First-principles data

compound & case & functional & remark & result \\
\hline
loss of one H atom from adsorbed CH$_2$ to the Ru(0001) surface, leaving CH* and H* & - & rev-vdW-DF2 & not checked against measurements & reaction energy with each species adsorbed separately -0.59 eV \\
bare copper(111) & reaction HfCp(OMe)3 → Hf(OMe)3* + C5H5* (HfCp(OMe)3 = (cyclopentadienyl)trimethoxohafnium), 0.88 nm² cell & RPBE//r²SCAN+rVV10 & not checked against measurements & ΔE$_{rxn}$ (separated reactants → adsorbed products) 1.05 eV \\
decomposition of SiH$_3$Cl* into SiH$_3$* and Cl* over Ni/Si-terminated NiSi(010) (lattice constants ordered b < a < c) & - & rev-vdW-DF2 & not checked against measurements; a pose with a barely broken bond is lower & reaction energy with each species adsorbed separately -0.50 eV \\
amorphous TiO$_2$ film surface with an areal OH density of 4.1/nm² & reaction HfI4 → HfI3* + I*, 1.46 nm² cell & ωB97M-V//r²SCAN+rVV10 & not checked against measurements; one patch of a glass that a learned potential made; other bonds change too & ΔE$_{rxn}$ (separated reactants → adsorbed products) -1.71 eV \\
the reaction hfac* + H2O* → Hhfac* + OH* on Ir(211) & Hhfac: hexafluoroacetylacetone (enol), hfac: hexafluoroacetylacetonate & RPBE//rev-vdW-DF2 & not checked against measurements & reaction energy with each species adsorbed separately -0.11 eV \\
the reaction HBr* → Br* + H* on N-terminated ε-TaN(10-11) & - & r²SCAN+rVV10//rev-vdW-DF2 & not checked against measurements & reaction energy with each species adsorbed separately -2.93 eV \\
loss of one H atom from adsorbed CH$_3$CH$_2$CHCH$_2$ to the Rh(211) surface, leaving CH$_3$CHCHCH$_2$* and H* & - & RPBE//rev-vdW-DF2 & not checked against measurements & reaction energy with each species adsorbed separately -0.44 eV \\
H-covered Ge(001)-2×1 & reaction H* + H* → H2(g) (recombinative desorption) at neighbouring atoms of two dimers in one row (Ge-H and Ge-H), 2.56 nm² cell & HSE06-D3(BJ)//r²SCAN+rVV10 & not checked against measurements & reaction energy to the separated products 1.67 eV; reaction energy to the adsorbed products, before desorption 1.63 eV; desorption energy of the gaseous product 0.04 eV \\
amorphous SiO$_2$ film surface with an areal OH density of 4.1/nm² & reaction O-H* + SiH3Cl → O-SiH3* + HCl, 1.45 nm² cell & HSE06-D3(BJ)//r²SCAN+rVV10 & not checked against measurements; one patch of a glass that a learned potential made; the reference surface relaxed to a lower form; the slab has a lower form & ΔE$_{rxn}$ (separated reactants → adsorbed products) -0.51 eV; energy of the separated products relative to the separated reactants -0.10 eV; desorption energy of the gaseous by-product 0.42 eV \\
the reaction Al(CH3)ClF* → Al(CH3)Cl* + F* on Al/Ir-terminated IrAl(110) & - & r²SCAN+rVV10//rev-vdW-DF2 & this method puts whole depositions too far uphill & reaction energy with each species adsorbed separately 0.98 eV \\
elementary step SiHOC(CH$_3$)(CHC(CH$_3$)(O))* → SiOC(CH$_3$)(CHC(CH$_3$)(O))* + H* over the Co/Si-terminated CoSi(100) slab & - & optB88-vdW//rev-vdW-DF2 & not checked against measurements & reaction energy with each species adsorbed separately 0.26 eV \\
reaction SiClI* → SiI* + Cl* on Si-terminated ZrSi2(021) (axes c < a < b) & - & rev-vdW-DF2 & not checked against measurements & reaction energy with each species adsorbed separately -0.89 eV \\
elementary step SiH$_3$Cl* → SiH$_2$Cl* + H* on the Si termination of tetragonal MoSi$_2$(112) at 14.5 nm⁻² F precoverage & 1.24 nm² cell & r²SCAN+rVV10//rev-vdW-DF2 & not checked against measurements; the surface itself rearranges; the layer rearranges into a higher form than its reference, and a lower one may exist; the layer has a lower arrangement that the search missed; may include a further rebuilding of the surface & reaction energy with each species adsorbed separately -0.13 eV \\
amorphous Si:H at 10 at.% H concentration (cell composition H$_{12}$Si$_{108}$) & reaction Si-Si + NH3 → Si-NH2 + H-Si of one molecule with one Si-Si bond, at one 2.48 Å bond picked for a low transition state, with the attacked Si bonded to 1 H and 3 Si, and the leaving Si to 4 Si at angles of 101°, 118° and 126° to the bond & PBE0-D3(BJ) on r²SCAN+rVV10 geometries & the same calculation in r2SCAN+rVV10 missed its lab check on reaction energies; a learned potential made the glass; some cells of the glass have a lower form & energy of reaction from the separated gas molecule and glass, negative when energetically favored -0.67 eV \\
reaction AlH(iPr-amd)* → AlH* + iPr-amd* on Co(0001) & iPr-amd: N,N'-diisopropylacetamidinate & RPBE//rev-vdW-DF2 & this method puts whole depositions too far uphill & reaction energy with each species adsorbed separately -0.50 eV \\
bare C54-TiSi2(001) & reaction [C4H10O3P]* + Ru(tmm)(CO)3 → [C4H10O3P]Ru(tmm)(CO)2* + CO (Ru(tmm)(CO)3 = tricarbonyl(trimethylenemethane)ruthenium) at a full inhibitor layer of butylphosphonic acid (bound by BuPO3H2 → PC4H10O3* + H*; 3.8 per nm²), less one molecule per cell,, 1.57 nm² cell & optB88-vdW//r²SCAN+rVV10 & not checked against measurements; the slab has a lower form & ΔE$_{rxn}$ (separated reactants → adsorbed products) 0.31 eV; energy of the separated products relative to the separated reactants 0.55 eV \\
bond-breaking step that turns adsorbed C$_2$H$_4$ into adsorbed CH$_2$CH plus hydrogen adatom on Co/Si-terminated CoSi$_2$(110) & - & r²SCAN+rVV10//rev-vdW-DF2 & not checked against measurements & reaction energy with each species adsorbed separately 0.17 eV \\
surface reaction Al(CH$_3$CH(CH$_2$)CH$_3$)3F(ads) → Al(CH$_3$CH(CH$_2$)CH$_3$)2F(ads) + CH$_3$CH(CH$_2$)CH$_3$(ads) on aluminum-terminated Al$_3$Ti(110) & - & rev-vdW-DF2 & this method puts whole depositions too far uphill & reaction energy with each species adsorbed separately -0.20 eV \\
bare monoclinic HfO2(-111) & ligand transfer O* + PCl3 → O-PCl2* + Cl*, which hands Cl to a top Hf atom (originally bonded to 6 O), 1.31 nm² cell & rev-vdW-DF2//r²SCAN+rVV10 & not checked against measurements; the ligand ends on another atom & product energy with respect to the separated reactants -2.46 eV; lowest reaction energy found among the sites, separated reactants to product -2.56 eV \\
the reaction acac* + CH3OH* → Hacac* + CH3O* on Ni(111) & Hacac: acetylacetone (enol), acac: acetylacetonate & rev-vdW-DF2 & not checked against measurements & reaction energy with each species adsorbed separately -0.12 eV \\
dissociation of adsorbed SiBrI$_3$ into SiBrI$_2$* and I* on Si-terminated TaSi$_2$(10$\bar{1}$2) & - & rev-vdW-DF2 & not checked against measurements; the surface itself rearranges & reaction energy with each species adsorbed separately -1.70 eV \\
amorphous MoO3 with 4.1 OH per nm² (a model of molybdenum's native oxide) & reaction O-H* + MoO2Br2 → O-MoOBr2(OH)*, 1.46 nm² cell & optB88-vdW//r²SCAN+rVV10 & not checked against measurements; one patch of a glass that a learned potential made & ΔE$_{rxn}$ (separated reactants → adsorbed products) -0.76 eV \\
amorphous Si2N2O & reaction Si-N + NH3 → Si-NH2 + H-N of one molecule with one Si-N bond, at one 1.72 Å bond picked as typical, with the attacked Si bonded to 4 N, and the leaving N to 3 Si at angles of 118° and 128° to the bond & rev-vdW-DF2 on r²SCAN+rVV10 geometries & the same calculation in r2SCAN+rVV10 missed its lab check on reaction energies; a learned potential made the glass; other bonds change too; the attacked bond doesn't fully break & energy of reaction from the separated gas molecule and glass, negative when energetically favored 1.30 eV \\
bare W(110) & reaction Hf(NEtMe)4 → C12H31HfN4* + H* (by C-H scission; Hf(NEtMe)4 = tetrakis(ethylmethylamido)hafnium) at a full inhibitor layer of ethanol (bound by EtOH → C2H5O* + ½ H2; 6.7 per nm²), 1.48 nm² cell & r²SCAN+rVV10 & not checked against measurements; the inhibitors move aside, over an unknown barrier & ΔE$_{rxn}$ (separated reactants → adsorbed products) 0.63 eV \\
the reaction Ni(EtCp)2* → Ni(cyclo[C(CHCH3)CHCHCHCH])(EtCp)* + H* on Ni-terminated δ-Ni2Si(100) (axes b < a < c) & - & RPBE//rev-vdW-DF2 & this method puts whole depositions too far uphill & reaction energy with each species adsorbed separately -1.24 eV \\
reaction C6H6* → CHCHCHCHCHCH* on Mo(110) & - & RPBE//rev-vdW-DF2 & not checked against measurements & reaction energy with each species adsorbed separately -0.07 eV \\
beta-Si$_3$N$_4$ (0001) with 6.0 OH and 6.0 NH groups per nm² & reaction O-H* + Ru(cymene)(chd) → O-Ru(cymene)(chd·H)* (Ru(cymene)(chd) = (1,3-cyclohexadiene)(p-cymene)ruthenium), 1.50 nm² cell & optB88-vdW//r²SCAN+rVV10 & not checked against measurements; the slab has a lower form & ΔE$_{rxn}$ (separated reactants → adsorbed products) -0.63 eV \\
CCCC* dissociation into CCC* and C* on the Al/Co-terminated CoAl(110) surface & - & rev-vdW-DF2 & not checked against measurements; the program warned about an electronic state & reaction energy with each species adsorbed separately 0.15 eV \\
reaction Al(N(CH3)2)* + H* → Al* + HN(CH3)2* on Al-terminated γ-TiAl(110) & - & optB88-vdW//rev-vdW-DF2 & this method puts whole depositions too far uphill & reaction energy with each species adsorbed separately 0.85 eV \\
reaction HBr* → Br* + H* on Mo/N-terminated β-Mo2N(001) & - & RPBE//rev-vdW-DF2 & not checked against measurements & reaction energy with each species adsorbed separately -1.94 eV \\
adsorbate-free Si(001)-2×1 with SB steps in the rebonded configuration & reaction SiHCl3(g) → SiCl3* + H* (dissociative adsorption) at two neighbouring rebonded atoms at a step's foot (bare Si and bare Si), 4.73 nm² cell & rev-vdW-DF2//r²SCAN+rVV10 & not checked against measurements; a structure isn't fully relaxed; its electronic state is in doubt; the steps were kept buckled, though a level form with spins is lower in some methods & E$_{rxn}$ (product vs. separated reactants) -2.42 eV \\
the reaction Sc(CH3CH(CH2)CH3)I2* → Sc(CH3C(CH2)CH3)I2* + H* on Al/Sc-terminated Al3Sc(111) & - & optB88-vdW//rev-vdW-DF2 & this method puts whole depositions too far uphill & reaction energy with each species adsorbed separately -0.01 eV \\